Computed values

* Ti₂RuMo (space group P4/mmm): PBEsol formation energy per atom -0.42 eV/atom
* NaTlO₂ (space group R3̄m): PBEsol formation energy per atom -1.15 eV/atom